Calculated properties

Q: What does HSE06@PBE give for monoclinic BaPI [Cc, no. 9] (+1.2% biaxial strain in the (100) plane)?
A: The calculated lowest direct bandgap is 0.938 eV.